First-principles data

According to r2SCAN, an In atom (bonded to 5 O and 1 H; to 6 O without the defect; 1.88 Å from the defect) at an O vacancy holding two H (charge 0; as two H on metals; the missing O was bonded to 1 In, 1 Ga and 2 Zn; nearest metals Ga at 1.8 Å, Zn at 2.0 Å, In at 2.2 Å, Zn at 2.3 Å and In at 3.6 Å) in InGaZnO4 (amorphous, quench rate = 270 K/ps) (remark: such values missed their lab check, which had only other elements; a learned potential made the glass) has a C_Q (e²qQ/h) of ¹¹⁵In of -93 MHz and a quadrupolar asymmetry parameter η_Q of 0.79.